compound & system & theory & remark & result \\
\hline
a-Ga-Zn-O (cation ratio Ga:Zn = 1:5) & 10 O atoms (those within 4 Å of the defect) at an O vacancy holding one H (charge +1; as H on metal; the missing O was bonded to 1 Ga and 2 Zn; nearest metals Ga at 1.8 Å, Zn at 1.9 Å, Zn at 2.4 Å, Zn at 3.3 Å and Zn at 3.6 Å) & DFT-r2SCAN & not checked against measurements; a learned potential made the glass; without the cell's charged background, about 0.2 eV higher per unit of positive charge & mean initial-state O 1s binding-energy shift (relative to the same atoms without the defect) 0.26 eV \\
amorphous In-Ga-Zn-O (In:Ga:Zn = 1:3:6) & 12 O atoms (those within 4 Å of the defect) at an O vacancy holding one H (charge +1; as H on metal; the missing O was bonded to 1 Ga and 3 Zn; nearest metals Zn at 1.8 Å, Zn at 1.8 Å, Zn at 2.7 Å, Zn at 2.9 Å and Ga at 2.9 Å) & DFT-r2SCAN & not checked against measurements; a learned potential made the glass; includes a lasting rearrangement of the glass; without the cell's charged background, about 0.2 eV higher per unit of positive charge & mean initial-state O 1s binding-energy shift (relative to the same atoms without the defect) -0.02 eV \\
amorphous In-Ga-Zn-O (In:Ga:Zn = 1:2:1) & 11 O atoms (those within 4 Å of the defect) at interstitial H (charge -1; as H on metal; nearest metals Ga at 1.5 Å, Ga at 2.6 Å, Ga at 2.8 Å, Ga at 3.4 Å and Zn at 3.4 Å) & DFT-r2SCAN & not checked against measurements; a learned potential made the glass; usually not the lowest form at this charge; includes a lasting rearrangement of the glass; without the cell's charged background, about 0.2 eV higher per unit of positive charge & mean initial-state O 1s binding-energy shift (relative to the same atoms without the defect) 0.06 eV \\
amorphous In-Ga-Zn-O (In:Ga:Zn = 3:2:1) & 16 O atoms (those within 4 Å of the defect) at an O vacancy holding one H (charge -1; as H on metal; the missing O was bonded to 1 In, 1 Ga and 1 Zn; nearest metals In at 1.7 Å, Ga at 1.8 Å, Ga at 2.7 Å, Ga at 3.1 Å and In at 3.7 Å) & DFT-r2SCAN & not checked against measurements; a learned potential made the glass; metals trap two of the electrons, and in HSE06 such forms are almost never as stable as charge +1; includes a lasting rearrangement of the glass; without the cell's charged background, about 0.2 eV higher per unit of positive charge & mean initial-state O 1s binding-energy shift (relative to the same atoms without the defect) -0.05 eV \\
a-Ga-Zn-O (cation ratio Ga:Zn = 5:1) & 12 non-hydroxyl O atoms (those within 4 Å of the defect) at interstitial H (charge -1; as a hydroxyl; nearest metals Zn at 2.2 Å, Ga at 2.6 Å, Ga at 2.7 Å, Ga at 2.8 Å and Ga at 2.9 Å) & DFT-r2SCAN & not checked against measurements; a learned potential made the glass; metals trap two of the electrons; includes a lasting rearrangement of the glass; without the cell's charged background, about 0.2 eV higher per unit of positive charge & mean initial-state O 1s binding-energy shift (relative to the same atoms without the defect) -0.10 eV \\
amorphous In-Ga-Zn oxide (In:Ga:Zn = 4:1:1) & 102 O atoms, defect-free, quenched sample 6 & DFT-r2SCAN & not checked against measurements; a learned potential made the glass & mean initial-state O 1s binding-energy shift (of the 18 bonded to 4 In, relative to the mean of all) 0.06 eV; mean initial-state O 1s binding-energy shift (of the 3 bonded to 1 In and 2 Ga, relative to the mean of all) 0.15 eV; mean initial-state O 1s binding-energy shift (of the 5 bonded to 1 In, 1 Ga and 1 Zn, relative to the mean of all) 0.05 eV; mean initial-state O 1s binding-energy shift (of the 3 bonded to 1 In, 1 Ga and 2 Zn, relative to the mean of all) 0.29 eV \\
amorphous In-Ga-Zn-O (In:Ga:Zn = 2:1:3) & 14 non-hydroxyl O atoms (those within 4 Å of the defect) at two interstitial H from a split H2 (charge 0; as one H on metal and a hydroxyl; the metals nearest to either H are Zn at 1.7 Å, Zn at 1.8 Å, Zn at 2.2 Å, In at 2.6 Å and In at 2.8 Å) & DFT-r2SCAN & not checked against measurements; a learned potential made the glass & mean initial-state O 1s binding-energy shift (relative to the same atoms without the defect) -0.02 eV \\
a-In-Zn-O (cation ratio In:Zn = 1:2) & 13 O atoms (those within 4 Å of the defect) at an O vacancy holding one H (charge +1; as H on metal; the missing O was bonded to 4 Zn; nearest metals Zn at 1.9 Å, Zn at 1.9 Å, Zn at 2.4 Å, Zn at 3.1 Å and Zn at 3.2 Å) & DFT-r2SCAN & not checked against measurements; a learned potential made the glass; without the cell's charged background, about 0.2 eV higher per unit of positive charge & mean initial-state O 1s binding-energy shift (relative to the same atoms without the defect) 0.06 eV \\
a-In-Zn-O (cation ratio In:Zn = 1:1) & 11 O atoms (those within 4 Å of the defect) at interstitial H (charge -1; as H on metal; nearest metals Zn at 1.6 Å, Zn at 1.6 Å, In at 2.9 Å, In at 2.9 Å and In at 3.2 Å) & DFT-r2SCAN & not checked against measurements; a learned potential made the glass; usually not the lowest form at this charge; includes a lasting rearrangement of the glass; without the cell's charged background, about 0.2 eV higher per unit of positive charge & mean initial-state O 1s binding-energy shift (relative to the same atoms without the defect) -0.18 eV \\
amorphous In-Ga-Zn-O (In:Ga:Zn = 3:1:2) & 11 O atoms (those within 4 Å of the defect) at interstitial H (charge -1; as H on metal; nearest metals In at 1.8 Å, Zn at 2.0 Å, Ga at 2.7 Å, In at 2.8 Å and Zn at 2.9 Å) & DFT-r2SCAN & not checked against measurements; a learned potential made the glass; usually not the lowest form at this charge; includes a lasting rearrangement of the glass; without the cell's charged background, about 0.2 eV higher per unit of positive charge & mean initial-state O 1s binding-energy shift (relative to the same atoms without the defect) -0.04 eV \\
amorphous In-Ga-Zn-O (In:Ga:Zn = 1:4:1) & 13 non-hydroxyl O atoms (those within 4 Å of the defect) at interstitial H (charge +1; as a hydroxyl; nearest metals Ga at 2.4 Å, Ga at 2.4 Å, Ga at 2.8 Å, Zn at 2.9 Å and Ga at 3.0 Å) & DFT-r2SCAN & not checked against measurements; a learned potential made the glass; without the cell's charged background, about 0.2 eV higher per unit of positive charge & mean initial-state O 1s binding-energy shift (relative to the same atoms without the defect) 0.01 eV \\
a-In-Ga-O (cation ratio In:Ga = 1:2) & 14 O atoms (those within 4 Å of the defect) at an O vacancy (charge +2; the missing O was bonded to 1 In and 2 Ga; nearest metals Ga at 2.1 Å, Ga at 2.2 Å, In at 2.9 Å, In at 3.3 Å and Ga at 3.4 Å) & DFT-r2SCAN & not checked against measurements; a learned potential made the glass; without the cell's charged background, about 0.2 eV higher per unit of positive charge & mean initial-state O 1s binding-energy shift (relative to the same atoms without the defect) 0.40 eV \\
a-In-Zn-O (cation ratio In:Zn = 2:1) & 9 non-hydroxyl O atoms (those within 4 Å of the defect) at interstitial H (charge -1; as a hydroxyl; nearest metals Zn at 2.3 Å, In at 2.5 Å, In at 2.7 Å, In at 2.8 Å and In at 2.9 Å) & DFT-r2SCAN & not checked against measurements; a learned potential made the glass; it may ionize in a larger cell; metals trap two of the electrons, and in HSE06 such forms are almost never as stable as charge +1; without the cell's charged background, about 0.2 eV higher per unit of positive charge & mean initial-state O 1s binding-energy shift (relative to the same atoms without the defect) -0.21 eV \\
amorphous In-Zn oxide (In:Zn = 1:5) & 17 non-hydroxyl O atoms (those within 4 Å of the defect) at an O vacancy holding two H (charge +2; as one H on metal and a hydroxyl; the missing O was bonded to 2 In and 2 Zn; nearest metals Zn at 1.8 Å, In at 2.4 Å, In at 2.4 Å, Zn at 2.8 Å and Zn at 3.6 Å) & DFT-r2SCAN & not checked against measurements; a learned potential made the glass; without the cell's charged background, about 0.2 eV higher per unit of positive charge & mean initial-state O 1s binding-energy shift (relative to the same atoms without the defect) 0.17 eV \\
amorphous Ga-Zn oxide (Ga:Zn = 1:1) & 11 O atoms (those within 4 Å of the defect) at an O vacancy (charge +2; the missing O was bonded to 2 Ga and 2 Zn; nearest metals Ga at 2.2 Å, Zn at 2.4 Å, Zn at 2.5 Å, Ga at 2.6 Å and Ga at 3.2 Å) & DFT-r2SCAN & not checked against measurements; a learned potential made the glass; without the cell's charged background, about 0.2 eV higher per unit of positive charge & mean initial-state O 1s binding-energy shift (relative to the same atoms without the defect) 0.34 eV \\
amorphous In-Ga-Zn-O (In:Ga:Zn = 2:1:2) & 15 O atoms (those within 4 Å of the defect) at an O vacancy holding one H (charge +1; as H on metal; the missing O was bonded to 2 Ga and 1 Zn; nearest metals Ga at 1.7 Å, Zn at 2.1 Å, Ga at 2.8 Å, Zn at 2.9 Å and In at 3.4 Å) & DFT-r2SCAN & not checked against measurements; a learned potential made the glass; includes a lasting rearrangement of the glass; without the cell's charged background, about 0.2 eV higher per unit of positive charge & mean initial-state O 1s binding-energy shift (relative to the same atoms without the defect) 0.21 eV \\